{"formula": "(CH3)2NNH2(ads) → CH3N(CH2)NH2(ads) + H(ads) on MeCp-covered Rh(111) (1.9 MeCp/nm²)", "case": "1.57 nm² cell", "xc": "RPBE//rev-vdW-DF2", "remark": "any barrier to entering the layer is left out", "apparent activation energy relative to the gas-phase reactant [eV]": 1.08}